DFT results

Formula, Symmetry, System, Functional, Vacuum work function [eV]
NiAs-type NiBi (213̄0) surface, -, no spin, DFT (r2SCAN), 4.17
Lu2FeAl3, R-3m, (12-32) surface, DFT (r2SCAN), 3.74
Ag1 Hf2 N1 (010) surface, #63, -, DFT (r2SCAN), 4.56
Co4 Pd3 (0001) surface, #166, no spin, DFT (r2SCAN), 4.92
HfRh, Pm-3m, (211) surface, DFT (r2SCAN), 3.80
Ag2 K1 Te2 (010) surface, #11, -, r²SCAN+rVV10, 4.47
Hf3 In1 Ru4 (011̄5) surface, #166, -, DFT (r2SCAN), 3.86
Ge2 Pt5 (310) surface, #15, -, DFT (PBEsol), 5.15
ordered Cs₀.₂₅K₀.₇₅ (112̄1) surface, #194, -, r²SCAN+rVV10, 2.13
Ho1 Pd5 Si1 (111) surface, #123, -, DFT (r2SCAN), 4.35
Ag1 Al1 Pd2 (110) surface, #225, -, DFT (r2SCAN), 4.64
In1 Mg3 Rh1 (001) surface, #63, -, DFT (r2SCAN), 3.61